Simulation summary

formula; symmetry; case; method; remark; result
Hf7TiO16; P-1; -; HSE06; -; net magnetic moment μ 0.00 μ_B/atom
Mg2VO3; P-3m1, #164; -; r²SCAN; -; cell volume per atom 9.4 Å³/atom
CdAs; Pbca; -; r²SCAN; -; net magnetic moment μ 0.00 μ_B/atom
TaNbC; P3m1, #156; -; r²SCAN; -; formation energy -0.64 eV/atom
CrGeO3; P-31m, #162; -; r²SCAN; -; "elastic shear modulus 59 GPa; Young's modulus E 155 GPa"
Bi3SnO7; C222_1, #20; -; Meep, on r²SCAN with the gap of HSE06; -; "WGP ER (λ = 365 nm) 3.4 dB; WGP transmittance at 365 nm 89 %"
Zr8Ta3SbO26; Pnc2; -; PBEsol; -; formation energy -3.15 eV/atom
Si2C; P4_2/ncm, #138; temperature: 900, bands: hse06, carriers: holes, doping: 19; perturbation theory (r²SCAN); -; ε∞ (AMSET input) 9.2
BaWON2(011); Pna2_1, #33; -; r²SCAN; may be polar; specific surface energy 1.69 J m⁻²
Hg2TaNbS4; Pm; -; r²SCAN+rVV10; -; cell volume per atom 21.5 Å³/atom
TaNS; P2_13, #198; -; HSE06; -; formation energy -1.05 eV/atom
RuIr3BeSi2; Pnma; -; r²SCAN; -; calculated energy band gap 0.00 eV